Ba2LiAgHfS5 [P-1] / PBE0 / calculated band gap 2.3 eV